Computed values

RbAu$_{2}$PSe$_{4}$ (I222)
functional: HSE06 hybrid DFT
enthalpy of formation: -0.44 eV per atom